DFT results

With PET-OMat-S (machine-learned potential), we obtain for MnGa2S2Se2 in P1 a lowest optical phonon at the zone centre (negative if imaginary) of 79.83 cm⁻¹.

Calculations on gamma-AlTi in P4/mmm with EAM (force field) yield a volume of 16.7 Å³ per atom.

Experiment gives Li3N (P6/mmm) a refractive index of 2.12 (at 589 nm). With r2SCAN, we obtain for Li3N in Cmcm an onset of strong absorption (10 per μm) of 3.087 eV, a reflectance at 589 nm of 16.57 %, a refractive index at 589 nm of 2.373, an extinction coefficient at 589 nm of 0.000, a refractive index at 193 nm of 0.962 and an extinction coefficient at 193 nm of 1.139.

With r2SCAN, we obtain for ZrTi5Sn2O in Cm a formation energy of -0.94 eV per atom.